Computed values

r2SCAN meta-GGA run on NaRaH3 (Pm-3m) finished: mean Bader basin volume V_Bader of Na = 8.3 Å^3, mean Bader basin volume V_Bader of Ra = 32.1 Å^3, mean Bader basin volume V_Bader of H = 13.7 Å^3